{"formula": "intermediate minimum on the potential energy surface for the gas-phase ligand exchange Rh(CH3)3F3 + Al(CH3)3 → Rh(CH3)4F2 + Al(CH3)2F", "case": "doublet, whose only reacting bonds are the old Rh-F and the new Al-F", "xc": "ωB97X-D3(BJ)", "d(F–Al) of the additional bond between the reactants [Å]": 1.82, "Mayer bond order for the additional inter-reactant F-Al bond": 0.55, "sum of Hirshfeld charges on the atoms of the first reactant [e]": -0.06, "sum of atomic spin populations over the first reactant": 0.04}